Simulation summary

Cs1 S3 V1, (100) thin film, slab thickness of about 10 Å, indexed in the ordered cell, S atoms nearest the surface replaced with O / DFT-PBEsol / mean distance to the nearest neighbour 2.257 Å / height between the outermost atoms 7.867 Å / distance from a replaced site to the nearest atom of the rest of the film 1.638 Å
W3MoS6Se2 (P-6m2), neutral W-on-Se antisite, 36-atom cell / r²SCAN+rVV10 / mean outward shift of the defect site's first shell of neighbours -0.138 Å / largest shift of a host atom 0.143 Å
Hf1 Si3 Ta4 (I4/mcm), (101) face, 6.8 Å thick layer / DFT-HSE06 (remark: doubtful: it includes the strain energy of another functional's geometry) / surface energy 2.11 J/m²
Al3 Ni1 Pt2 (P4̄m2), gallium incorporated on the aluminum sublattice (Ga_Al) (site 1 of 3), 1/12 substitution / DFT-HSE06 / density of states within about 0.4 eV of the Fermi level 0.370 states/eV per atom
S4 Sc1 Tl5 (C2/m) / DFT-HSE06 / electron effective mass 0.35 electron masses
As3 B4 Ga2 Sb3 (P3m1), neutral arsenic-on-boron antisite (As_B) (site 2 of 4), calculated in a cell of 36 atoms / rSCAN / computed gap between filled and empty levels 0.000 eV
TeSeO4 (Pmc21) / RS-DDH / onset of strong absorption (10 per μm) 5.721 eV / reflectance at 589 nm 11.84 % / refractive index at 589 nm 2.050 / extinction coefficient at 589 nm 0.000 / refractive index at 193 nm 2.873 / extinction coefficient at 193 nm 1.071
Ag1 Al3 Ni1 (R3m) / EAM (force field) / bulk modulus 97 GPa
Ni1 Sc1 Sn1 (P6̄2m) / DFT-PBEsol / density of states within about 0.2 eV of the Fermi level 0.351 states/eV per atom
Be2 N2 Sr1 (I4/mcm), (100) face, 11.2 Å thick layer / HSE12 (remark: doubtful: it includes the strain energy of another functional's geometry) / surface energy 2.27 J/m²
Sb1 Sn2 Te4 (Fdd2) / SevenNet-0 (machine-learned potential) / elastic Debye temperature 114.8 K
Hf1 S1 (I4₁md), (100) face, 11.8 Å thick layer / HSEsol / computed band gap 0.29 eV
Cs1 S2 Yb1 (R3̄m) / DFT-HSE06 (remark: 4f levels left out) / computed widest gap near the Fermi level 3.045 eV / computed gap between filled and empty levels 3.045 eV
Mg2 O3 Zn1 (I4/mmm) / DFT-r2SCAN / lattice constant a 2.990 Å / lattice constant c 12.66 Å
Ba2Zn2Al (C2/m) / r²SCAN+SOC / computed band gap 0.00 eV
Ga2 In3 P3 Sb2 (Cm) / DFT-r2SCAN / computed smallest direct gap 0.349 eV